DFT results

Crystal & Symmetry & Theory & Remark & ΔE$_f$ [eV per atom] \\
\hline
ordered MnS$_{0.2}$Se$_{0.6}$Te$_{0.2}$ & R3m, rhombohedral & GGA-PBEsol & not the ground state & -0.12 \\